Calculated properties

Crystal & Symmetry & Case & Method & Remark & Result \\
\hline
Ag$_{3}$Cu$_{3}$Sn$_{2}$ & #38 & +2% biaxial strain in the (010) plane & DFT-PBE & - & DOS near E$_{F}$ (about ±0.2 eV) 0.292 states/eV per atom; mean in-plane stress (negative in compression) 1.910 GPa \\
Ca$_{2}$CdS$_{4}$Sn & #123 & on the lattice of Ca2CdZnS4 & DFT-PBE & - & DOS near E$_{F}$ (about ±0.2 eV) 0.086 states/eV per atom \\
hexagonal Co$_{2}$Ge & - & at 8 GPa & DFT (r2SCAN) & - & DOS near E$_{F}$ (about ±0.2 eV) 0.852 states/eV per atom \\
CGeSiSn & #156 & -3% biaxial strain in the (0001) plane & optB88-vdW & - & DOS near E$_{F}$ (about ±0.2 eV) 0.063 states/eV per atom; ΔE vs. the undeformed cell 25.97 meV/atom; mean in-plane stress (negative in compression) -7.577 GPa \\
MoSnS2Se2 & P3m1 & - & r2SCAN+rVV10 & - & DOS near E$_{F}$ (about ±0.2 eV) 0.228 states/eV per atom \\
hexagonal close-packed Sn & - & - & DFT (r2SCAN) & - & DOS near E$_{F}$ (about ±0.2 eV) 0.487 states/eV per atom \\
Nb6CN2 & P-3m1 & -1% biaxial strain in the (0001) plane & DFT (r2SCAN) & doubtful: the average over energy may be far from the value at the Fermi level itself, and can even change the other way & DOS near E$_{F}$ (about ±0.2 eV) 0.412 states/eV per atom \\
Al$_{2}$Bi$_{2}$Li$_{3}$ & #12 & - & DFT-PBE & - & DOS near E$_{F}$ (about ±0.2 eV) 0.220 states/eV per atom \\
Pt$_{3}$S$_{2}$Se$_{4}$ & #156 & +1.5% biaxial strain in the (0001) plane & PBE+D3(BJ) & doubtful & DOS near E$_{F}$ (about ±0.2 eV) 0.191 states/eV per atom \\
TaTi3Si2Ge2 & Pmmm & - & rSCAN & - & DOS near E$_{F}$ (about ±0.2 eV) 0.542 states/eV per atom \\
Fe$_{2}$Ni & #164 & - & DFT-PBE & - & DOS near E$_{F}$ (about ±0.2 eV) 1.220 states/eV per atom; mean carrier speed at the Fermi energy 2.674 10⁵ m/s; degree of spin polarisation around E$_{F}$ -67.80 %; largest atomic spin magnetic moment 2.545 μB \\
Sn2Si3CGe4 & R3m & - & DFT (LDA) & doubtful & DOS near E$_{F}$ (about ±0.2 eV) 0.161 states/eV per atom \\
AgInTe$_{2}$ & #160 & -1.6% biaxial strain in the (11-20) plane & DFT-PBE & - & DOS near E$_{F}$ (about ±0.2 eV) 0.451 states/eV per atom; mean carrier speed at the Fermi energy 6.220 10⁵ m/s \\
AlN$_{5}$Y$_{4}$ & #139 & on the lattice of Sc4AlN5 & DFT-PBEsol & doubtful & DOS near E$_{F}$ (about ±0.2 eV) 0.046 states/eV per atom \\
Si$_{2}$VZr & #71 & - & vdW-DF-cx & - & DOS near E$_{F}$ (about ±0.2 eV) 0.557 states/eV per atom; mean carrier speed at the Fermi energy 4.703 10⁵ m/s \\
CGe$_{4}$Si$_{4}$Sn & #160 & at 6 GPa & DFT (LDA) & doubtful & DOS near E$_{F}$ (about ±0.2 eV) 0.151 states/eV per atom \\
CCrTaW & #164 & +2.4% uniaxial strain along [0001] & optB88-vdW & - & DOS near E$_{F}$ (about ±0.2 eV) 0.888 states/eV per atom; ΔE vs. the undeformed cell 8.039 meV/atom; uniaxial stress (tension positive) 7.800 GPa \\
Ge$_{2}$NiPt & #11 & - & DFT-PBE & - & DOS near E$_{F}$ (about ±0.2 eV) 0.366 states/eV per atom \\
NiPdSi$_{2}$ & #11 & - & TPSS & - & DOS near E$_{F}$ (about ±0.2 eV) 0.351 states/eV per atom \\
Os2BSb & P21 & - & RPBE & - & DOS near E$_{F}$ (about ±0.2 eV) 0.748 states/eV per atom \\
Mo$_{2}$W$_{5}$ & #69 & +1.2% uniaxial strain along [010] & DFT-PBEsol & - & DOS near E$_{F}$ (about ±0.2 eV) 0.528 states/eV per atom; ΔE vs. the undeformed cell 2.436 meV/atom; uniaxial stress (tension positive) 4.248 GPa \\
CuNi$_{3}$ & #221 & at 6 GPa & DFT-PBEsol & doubtful & DOS near E$_{F}$ (about ±0.2 eV) 1.144 states/eV per atom; degree of spin polarisation around E$_{F}$ -52.86 % \\
Sb2S5 & C2/m & - & PW91 & - & DOS near E$_{F}$ (about ±0.2 eV) 0.297 states/eV per atom \\
SeTeTi & #187 & - & rev-vdW-DF2 & - & DOS near E$_{F}$ (about ±0.2 eV) 0.604 states/eV per atom \\
W2N & P-31m & -1% biaxial strain in the (0001) plane & PW91 & doubtful & DOS near E$_{F}$ (about ±0.2 eV) 0.590 states/eV per atom \\
Rh$_{3}$Si$_{2}$ & #164 & -2% biaxial strain in the (0001) plane & LAK & - & DOS near E$_{F}$ (about ±0.2 eV) 0.249 states/eV per atom; ΔE vs. the undeformed cell 9.594 meV/atom; mean in-plane stress (negative in compression) -5.080 GPa \\
Hf2NS & Pmm2 & - & vdW-DF2 & - & DOS near E$_{F}$ (about ±0.2 eV) 0.509 states/eV per atom; mean carrier speed at the Fermi energy 3.288 10⁵ m/s \\
GeO$_{4}$V & #65 & - & DFT-PBEsol & - & DOS near E$_{F}$ (about ±0.2 eV) 0.511 states/eV per atom; degree of spin polarisation around E$_{F}$ 90.03 %; largest atomic spin magnetic moment 0.764 μB \\
CoFeGa$_{2}$ & #123 & -2.4% uniaxial strain along [110] & DFT-PBEsol & - & DOS near E$_{F}$ (about ±0.2 eV) 0.737 states/eV per atom; mean carrier speed at the Fermi energy 2.679 10⁵ m/s; degree of spin polarisation around E$_{F}$ -51.12 %; largest atomic spin magnetic moment 0.501 μB; uniaxial stress (tension positive) -6.694 GPa \\
Si2CGe & P3m1 & -3.6% uniaxial strain along [0001] & WC & - & DOS near E$_{F}$ (about ±0.2 eV) 0.195 states/eV per atom; mean carrier speed at the Fermi energy 4.499 10⁵ m/s \\
ordered PbZrSe$_{1.5}$Te$_{1.5}$ & #38 & - & LDA (VWN) & - & DOS near E$_{F}$ (about ±0.2 eV) 0.228 states/eV per atom \\
CoCu$_{4}$Ni$_{2}$ & #44 & - & DFT-PBE & - & DOS near E$_{F}$ (about ±0.2 eV) 1.047 states/eV per atom; degree of spin polarisation around E$_{F}$ -59.04 %; largest atomic spin magnetic moment 1.622 μB \\